Calculated properties

| Compound | Space group | System | Functional | Remark | Surface energy [J/m2] |
|---|---|---|---|---|---|
| monoclinic Si3CSn2 | Cm, No. 8 | (010) surface plane, film thickness 7.7 Å | PET-OMAD-S (machine-learned potential) | - | 1.07 |
| tetragonal IrPt | I41/amd, No. 141 | (001) surface plane, film thickness 11.6 Å | optPBE-vdW | doubtful: it includes the strain energy of another functional's geometry | 2.44 |
| hexagonal SrPd2In | P63/mmc, No. 194 | (10-10) surface plane, film thickness 11.9 Å | MS1 | doubtful: it includes the strain energy of another functional's geometry | 1.12 |
| orthorhombic CuGa2AsSe2 | Cmc21, No. 36 | (010) surface plane, film thickness 6.8 Å | SOGGA | doubtful: it includes the strain energy of another functional's geometry | 0.30 |
| tetragonal PdNiP | P4/nmm, No. 129 | (100) surface plane, film thickness 3.6 Å | DFT-r2SCAN | - | 1.21 |
| tetragonal Mg6AuZn | I4/mmm, No. 139 | (100) surface plane, film thickness 11.4 Å | DFT-r2SCAN | - | 0.81 |
| hexagonal NpIrSn | P-62m, No. 189 | (10-10) surface plane, film thickness 6.3 Å | DFT-PBEsol | - | 1.56 |
| orthorhombic CaVO3 | Pnma, No. 62 | (100) surface plane, film thickness 5.3 Å | PET-OMat-S (machine-learned potential) | - | 0.79 |